Computed values

formation of [Fe(C6H15NO3)(H2O)5]³⁺ from [Fe(H2O)6]³⁺ and C6H15NO3 in water with loss of H2O, ligand, in any protonation state: triethanolamine | ωB97M-V/SMD//B3LYP-D4 with no outer waters (remark: this method missed its lab check; the method's mean absolute error on like measurements is 9.3 log units) | base-10 logarithm of the binding constant K at 25 °C 19.5 | ΔG°_rxn(25 °C) -111.4 kJ mol⁻¹
aqueous equilibrium [Cu(NH2OH)2]⁺ + NH2OH ⇌ [Cu(NH2OH)3]⁺, ligand, in any protonation state: hydroxylamine | PBE0-D3(BJ)/SMD//B3LYP-D4 with 12 explicit outer waters (remark: the same calculation in ωB97M-V/SMD missed its lab check; the method's mean absolute error on like measurements is 3.3 log units; a species may have a lower form) | base-10 logarithm of the binding constant K at 25 °C 0.0